W$_3$Si$_5$C$_8$ [No. 8], neutral W vacancy (site 2 of 3), 32 atoms per supercell
functional: hybrid DFT (HSE06)
remark: doubtful: the average over energy may be far from the value at the Fermi level itself, and can even change the other way
density of states N(E) averaged over approximately E$_F$ ± 0.4 eV: 0.090 states/eV per atom

WRh3 [P63/mmc], Ir substituting for Rh, 1 in 18
functional: DFT (LDA)
remark: doubtful: the average over energy may be far from the value at the Fermi level itself, and can even change the other way
density of states N(E) averaged over approximately E$_F$ ± 0.4 eV: 0.711 states/eV per atom

Ba$_3$Ir$_4$Ge$_{16}$ [No. 69], Ba-site Y (18-fold site), on 1 of 6 sublattice sites
functional: DFT (r2SCAN)
density of states N(E) averaged over approximately E$_F$ ± 0.4 eV: 0.420 states/eV per atom

Ru$_3$Ir$_2$ [No. 187], Ir-site Au (site 1 of 2), 6.25% Au-doped
functional: DFT (PBEsol)
density of states N(E) averaged over approximately E$_F$ ± 0.4 eV: 0.902 states/eV per atom

Hf3Zr3AuSb2 [P31m], Bi substituting for Sb, 1 in 6
functional: hybrid DFT (HSE06)
density of states N(E) averaged over approximately E$_F$ ± 0.4 eV: 0.452 states/eV per atom

Ge$_3$SiC [No. 12], neutral Ge vacancy (next to 1 C), 30 atoms per supercell
functional: DFT (PBEsol)
density of states N(E) averaged over approximately E$_F$ ± 0.4 eV: 0.230 states/eV per atom

Rh$_4$SiP [No. 166], P-site As, on 1 of 4 sublattice sites
functional: optB86b-vdW
density of states N(E) averaged over approximately E$_F$ ± 0.4 eV: 0.573 states/eV per atom

C15 NbCo$_2$ [No. 227], Co-site As, on 1 of 16 sublattice sites
functional: DFT (PBEsol)
density of states N(E) averaged over approximately E$_F$ ± 0.4 eV: 1.408 states/eV per atom

Ca$_2$CoO$_3$ [No. 71]
functional: DFT (PBEsol)
density of states N(E) averaged over approximately E$_F$ ± 0.4 eV: 0.486 states/eV per atom
maximum local spin moment: 1.005 Bohr magnetons

HfTi$_5$N$_5$ [No. 12], Hf-site W, on 1 of 4 sublattice sites
functional: r²SCAN+SOC
density of states N(E) averaged over approximately E$_F$ ± 0.4 eV: 0.465 states/eV per atom

La$_5$Sb$_3$Br [No. 193], neutral interstitial H atom, 36 atoms per supercell
functional: r²SCAN+SOC
density of states N(E) averaged over approximately E$_F$ ± 0.4 eV: 0.686 states/eV per atom

Ba$_2$IrPtGe [No. 129], neutral Pt vacancy, 30 atoms per supercell
functional: r²SCAN+SOC
density of states N(E) averaged over approximately E$_F$ ± 0.4 eV: 0.443 states/eV per atom